AlBBe [F-43m] | r²SCAN + spin-orbit coupling (remark: The undoped crystal's own electrons and holes change the coefficient by 10 μV/K or more up to 10²⁰ per cm³ at 300 K, up to 10²⁰ at 600 K and up to 10²⁰ at 900 K, and the second set's often at heavier doping and lower temperature too. Those values hang on the gap, and on giving electrons and holes the same relaxation time. r2SCAN can close a real gap. HSE06 gives these bands a gap of 0.24 eV) | intrinsic Seebeck coefficient at 300 K with DOS scattering -55 μV K⁻¹ | intrinsic Seebeck coefficient at 600 K with DOS scattering -49 μV K⁻¹ | intrinsic Seebeck coefficient at 900 K with DOS scattering -42 μV K⁻¹
CaIr2P2 [P3221], T/K = 300 | DFT-r2SCAN | phonon thermal conductivity (κ_ph) 4.9 W m⁻¹ K⁻¹ | κ_lat without phonon-isotope scattering 4.9 W m⁻¹ K⁻¹ | κ_lat (grain size 100 nm) 3.0 W m⁻¹ K⁻¹ | lattice heat diffusivity 2.4 mm²/s | volumetric heat capacity at constant volume 2.05 MJ/(m³ K) | anharmonic linewidth/frequency (heat-capacity-weighted, %) 1.0
ordered RuSb0.5As1.5 [Pm] | r²SCAN + spin-orbit coupling (remark: The undoped crystal's own electrons and holes change the coefficient by 10 μV/K or more up to 10¹⁹ per cm³ at 600 K and up to 10²⁰ at 900 K, and the second set's often at heavier doping and lower temperature too. Those values hang on the gap, and on giving electrons and holes the same relaxation time. r2SCAN usually makes a gap too narrow. HSE06 gives these bands a gap of 0.64 eV) | intrinsic Seebeck coefficient at 300 K 174 μV K⁻¹ | intrinsic Seebeck coefficient at 600 K 75 μV K⁻¹ | intrinsic Seebeck coefficient at 900 K 31 μV K⁻¹
ordered In0.5Ga1.5O3 [P-1] | DFT-r2SCAN | average linear thermal expansion coefficient at 300 K 5.0 10⁻⁶/K | linear thermal expansivity α averaged over the range 300–1000 K 6.5 10⁻⁶/K | direction-averaged linear thermal expansivity at 300 K from a full quasi-harmonic calculation 5.1 10⁻⁶/K | mode-averaged Grüneisen parameter ⟨γ⟩ at T = 300 K 0.88 | thermal pressure coefficient at 300 K 2.4 MPa/K | ZPE-induced relative change in equilibrium volume 0.68 % of volume
ordered Hf0.75Zr0.25O2 [I-42m] | DFT-r2SCAN | √⟨u²⟩ per Cartesian component for Hf at 0 K 0.029 angstrom | √⟨u²⟩ per Cartesian component for Zr at 0 K 0.033 angstrom | √⟨u²⟩ per Cartesian component for O at 0 K 0.055 angstrom
33R-SiC [R3m], at 600 K | DFT-r2SCAN | ω at 50% κ_ph accumulation 205 1/cm | ω at 90% κ_ph accumulation 399 1/cm
Ca6MnO8 [Fm-3m], at 300 K | r²SCAN+U | 50% thermal conductivity accumulation frequency at 100 nm grain size 115 1/cm | 90% thermal conductivity accumulation frequency at 100 nm grain size 279 1/cm
CuGaLaO5Sr [Cm], T/K = 300 | DFT-r2SCAN | κ_L,a 2.6 W m⁻¹ K⁻¹ | lattice thermal conductivity along the b axis 2.0 W m⁻¹ K⁻¹ | κ_L,c 2.9 W m⁻¹ K⁻¹